Computed values

Within r2SCAN+rVV10, a surface Ru atom (bonded to O and 9 Ru, and to Ga of the adsorbate; 1.1 Å below the adsorbate-free surface's top heavy atom; one of 3 alike) beside reacted GaEt3 (split into C4H10Ga (on Ru) and C2H5 (on Ru)) on Ru(0001)-(2×2) with 0.25 ML of O in hcp sites (coverage = 0.99/nm2) (remark: other products may be lower) is found to have a r(Ru-O) of 2.02 angstrom, a minimum Ru–Ru bond length of 2.55 angstrom, a max. Ru-Ru bond distance of 2.86 angstrom and an interatomic distance of the Ru-Ga bond (substrate to adsorbate) of 2.72 angstrom.